DFT results

a-InGaZnO<sub>4</sub> (low density, 5.53 g/cc), Zn atom (bonded to 4 O; 3.34 Å from the defect) at an O vacancy holding one H (charge -1; as H on metal; the missing O was bonded to 3 In and 1 Ga; nearest metals Ga at 2.0 Å, In at 2.2 Å, In at 2.3 Å, In at 2.7 Å and In at 3.0 Å) by r2SCAN (remark: not checked against measurements; a learned potential made the glass; metals trap two of the electrons, and in HSE06 such forms are almost never as stable as charge +1; without the cell's charged background, about 0.2 eV higher per unit of positive charge; with the core hole its sign may differ) => initial-state Zn 1s core-level shift (CLS) from the mean Zn binding energy in the defect-free film -0.10 eV, initial-state Zn 1s core-level binding energy shift relative to the same atom in the defect-free structure -0.02 eV